CeCu5Sn (Pnma, #62); r²SCAN; average partial charge on cerium by Bader partitioning: 1.45 e; average partial charge on copper by Bader partitioning: -0.25 e; average partial charge on tin by Bader partitioning: -0.19 e
Cs2Pa3ReO12 (R-3m, #166); r²SCAN; average partial charge on cesium by Bader partitioning: 0.92 e; average partial charge on protactinium by Bader partitioning: 3.01 e; average partial charge on rhenium by Bader partitioning: 3.19 e; average partial charge on oxygen by Bader partitioning: -1.17 e